Compound, System, Functional, Remark, QTAIM charge of the reacting Cl atom in the transition state [e]
Cl-covered Mo(110) (5.4 Cl atoms per nm² on the terrace), "etch step *MoOCl3 + *Cl → MoOCl4(g) (the Mo is an adatom, and takes Cl from the terrace), surface unit cell of 1.12 nm²", r2SCAN+rVV10, the saddle may be that of another motion, -0.59